Calculated properties

Nb<sub>12</sub>CuPb<sub>3</sub> [Fm-3] by PET-MAD-S 1.6 (machine-learned potential) -> cell volume per atom 18.7 Å³ per atom
alpha-cristobalite GeO<sub>2</sub> [P4<sub>1</sub>2<sub>1</sub>2] by sX-LDA -> theoretical E<sub>g</sub> 5.33 eV; vs measured: GeO2 (rutile, P42/mnm): band gap 4.68 eV
TiSi [Cmcm] by HISS -> DOS within ~0.4 eV of E<sub>F</sub> 0.312 states/eV per atom
FeInGaO4 [Imma], neutral Ga vacancy, 28-atom cell by PBEsol+DMFT -> largest local d moment surviving at long times in the paramagnet 4.750 Bohr magnetons, maximum equal-time d-shell moment 4.774 Bohr magnetons